DFT results

According to r²SCAN on HSE06 geometries, Sr at the Hf position next to W at the Hf position in baddeleyite-type HfO$_2$ (charge +1, spin 1/2, about C1 symmetry, nucleus: Sr with 7 O at 2.33 to 2.47 Å, part of the defect, 2.37 Å from the atom with the most spin) (remark: this charge is never the stable one; the isotropic part lacks core polarization) has an isotropic HFC of ⁸⁷Sr of -21.4 MHz and an axial part (A∥ − A$_{iso}$)/2 of the ⁸⁷Sr hyperfine interaction of -5.48 MHz.